First-principles data

HSE12s gives the Se_P⁰ defect in Y₈GaP₃Se₄ (R-3m, rhombohedral) (32-atom cell) a near-Fermi-level density of states (DOS, window half-width ≈ 0.4 eV) of 0.267 states/eV per atom.